Q: What does revPBE give for Y2Sc4InGaN8 [Pm] (remark: doubtful: it includes the strain energy of another functional's geometry)?
A: The energy of mixing from YSc2InN4 and YSc2GaN4 in the R3m structure is 8.039 meV/atom.